Simulation summary

Crystal; Case; Theory; Result
gaseous Ni(NMe2); name: (dimethylamido)nickel; ωB97X-D3(BJ); Ni–N interatomic distance 1.762 Å
gaseous Ni(tmeda)Cl2; tmeda: tetramethylethylenediamine; PBE0-D3(BJ); "central Ni to ligand N bond distance 2.087 Å; central Ni to ligand Cl bond distance 2.202 Å; IAO partial charge of the central Ni atom 1.17 e; central-atom Ni net charge from Bader charge analysis 1.11 e"